Simulation summary

- Mo$_{3}$B$_{2}$ (space group P4/mbm), gallium-on-molybdenum substitution (Ga$_\text{Mo}$) (6-fold site), 1 out of 18: LDA density of states within about 0.4 eV of the Fermi energy 0.499 states/eV per atom